Computed values

Task: estimate the HSE06 result for CdZnS2 (Pmn21).
Answer: calculated smallest direct gap 2.509 eV